DFT results

formula & space group & system & functional & result \\
\hline
Li$_{6}$TeO$_{6}$ & #148 & +2.4% biaxial strain parallel to (0001) & PBE & lattice strain Δd/d$_{0}$ of the (0001) planes -1.969 % \\
Mg$_{2}$Mn$_{4}$S$_{5}$Se & #156 & - & PBE & V/N 23.2 Å³ per atom \\